{"compound": "monoclinic LiThBr5", "space_group": "C2/c", "method": "r²SCAN+rVV10 shifted to the HSE06 gap", "direct absorption onset at α = 1 μm⁻¹ [eV]": 4.94, "computed energy difference ΔE (absorption onset minus band gap) [eV]": 0.01, "direct absorption onset at α = 10 μm⁻¹ [eV]": 5.17, "α_dir(589 nm) [per μm]": 0.00, "ideal solar cell efficiency for a 0.5 μm thick absorber with direct absorption only [%]": 0.0}
{"compound": "trigonal KInZrCl6", "space_group": "P-31c", "method": "r²SCAN+rVV10 shifted to the HSE06 gap", "direct absorption onset at α = 1 μm⁻¹ [eV]": 3.36, "computed energy difference ΔE (absorption onset minus band gap) [eV]": 0.28, "direct absorption onset at α = 10 μm⁻¹ [eV]": 3.57, "α_dir(589 nm) [per μm]": 0.00, "ideal solar cell efficiency for a 0.5 μm thick absorber with direct absorption only [%]": 1.8}